O vacancy with 2 N in place of 2 O beside it near the interface of amorphous HfO2 on amorphous In2O3, 2.4 Å deep in a-In2O3, measured from interface 1 | hybrid DFT (HSE06) (remark: one site in one model; a metastable level; the glass itself may hold the carrier; a nearby site is lower; a lower state of another sort isn't counted; this method missed its lab check) | E_t − E_v (+2/+1), a-In2O3: 1.89 eV